AuSn (Cmcm), Al substituting for Sn, under -1.5% of biaxial strain in the (11-20) plane, 1 in 16
functional: optB88-vdW
density of states within about 0.4 eV of the Fermi level: 0.353 states/eV per atom

CuAl2-type chromium diantimonide, neutral missing Sb atom, 24-atom cell
functional: AM05
density of states within about 0.4 eV of the Fermi level: 0.734 states/eV per atom
spin polarisation near the Fermi level: 14.31 %
net spin moment of the cell: 16.6 μB
largest spin moment on one atom: 2.413 μB

Si2GeSn (P3m1, trigonal), Sb substituting for Sn, 1 in 9
functional: GGA-PBE
density of states within about 0.4 eV of the Fermi level: 0.146 states/eV per atom

Ru2Ir2CuAl3 (I-4m2, tetragonal), Ge substituting for Al (site 2 of 2), 16.7% Ge
functional: GGA-PBE
remark: doubtful
density of states within about 0.4 eV of the Fermi level: 0.660 states/eV per atom

MnFe2Pd2Ni7 (Pm, monoclinic), Al substituting for Ni (site 5 of 7), 7.14% Al
functional: LDA
density of states within about 0.4 eV of the Fermi level: 0.881 states/eV per atom
spin polarisation near the Fermi level: -40.23 %
net spin moment of the cell: 27.17 μB
largest spin moment on one atom: 3.362 μB

Mg2AgZn (Fm-3m, cubic), Cu substituting for Ag, 1 in 8
functional: GGA-PBE
density of states within about 0.4 eV of the Fermi level: 0.284 states/eV per atom

ruthenium monoaluminide (RuAl) (P4/mmm, tetragonal), Ga substituting for Al, under -2.4% of biaxial strain in the (001) plane, 1 in 16
functional: GGA-PBE
density of states within about 0.4 eV of the Fermi level: 0.704 states/eV per atom

alpha-titanium (P6_3/mmc, hexagonal)
functional: LDA
density of states within about 0.4 eV of the Fermi level: 1.408 states/eV per atom

Ta2NbC3 (P-3m1), V substituting for Nb, 1 in 4
functional: GGA-PBE
density of states within about 0.4 eV of the Fermi level: 0.354 states/eV per atom

Y3Au2 (P4/mbm, tetragonal), neutral missing Y atom (14-fold site), 30-atom cell
functional: GGA-PBEsol
density of states within about 0.4 eV of the Fermi level: 1.021 states/eV per atom

HfTiN2 (Pmmn, orthorhombic), Ge substituting for Ti, 1 in 8
functional: r²SCAN
density of states within about 0.4 eV of the Fermi level: 0.322 states/eV per atom

NbWS2Se2 (Pmm2, orthorhombic), Cl substituting for Se (next to 1 Nb and 2 W), 25% Cl
functional: GFN1-xTB (tight binding)
density of states within about 0.4 eV of the Fermi level: 0.356 states/eV per atom

MgCu2Sn (P6_3/mmc, hexagonal)
functional: GGA-PBE
density of states within about 0.4 eV of the Fermi level: 0.280 states/eV per atom

Ti8Si7Ge (C2/m, monoclinic), neutral missing Si atom (site 4 of 5), 32-atom cell
functional: GGA-PBEsol
density of states within about 0.4 eV of the Fermi level: 0.673 states/eV per atom

Zr2Ta5C7 (C2/m), P substituting for C (site 3 of 4), 1 in 21
functional: r²SCAN
density of states within about 0.4 eV of the Fermi level: 0.277 states/eV per atom

MnTaSe2Te2 (P-6m2, hexagonal), Pb substituting for Mn, 1 in 4
functional: r2SCAN+rVV10
remark: not the ground state
density of states within about 0.4 eV of the Fermi level: 0.518 states/eV per atom
spin polarisation near the Fermi level: 17.10 %
largest spin moment on one atom: 3.602 μB

hexagonal FeTe (P63/mmc), (11-20) surface, 4.0 Å film
functional: GGA-PBEsol
density of states within about 0.4 eV of the Fermi level: 1.585 states/eV per atom
spin polarisation near the Fermi level: -33.11 %
largest spin moment on one atom: 2.854 μB

Ti5CN4 (R-3m, rhombohedral)
functional: GGA-PBEsol
density of states within about 0.4 eV of the Fermi level: 0.373 states/eV per atom

HfTi2N3 (P2/m, monoclinic), C substituting for N (site 2 of 4), 16.7% C
functional: r²SCAN
density of states within about 0.4 eV of the Fermi level: 0.379 states/eV per atom

MoVS4 (P-6m2, hexagonal), As substituting for S (next to 3 V), 25% As
functional: PBE+D3(BJ)
density of states within about 0.4 eV of the Fermi level: 0.415 states/eV per atom
spin polarisation near the Fermi level: 18.31 %
net spin moment of the cell: 0.448 μB
largest spin moment on one atom: 0.429 μB

Pt2SSe2Te (Pm), As substituting for Te, 12.5% As
functional: PBE+D3(BJ)
density of states within about 0.4 eV of the Fermi level: 0.279 states/eV per atom

PtPd2NiSi3Ge (Pm)
functional: LAK
density of states within about 0.4 eV of the Fermi level: 0.253 states/eV per atom

ZrCuSi2 (P4/nmm, tetragonal), under -1% of biaxial strain in the (001) plane (on the ordered crystal's own axes)
functional: LDA
density of states within about 0.4 eV of the Fermi level: 0.344 states/eV per atom

Ga4NAs2Sb (Pmm2, orthorhombic), Cd substituting for Ga (next to 2 N), 1 in 16
functional: r²SCAN
density of states within about 0.4 eV of the Fermi level: 0.067 states/eV per atom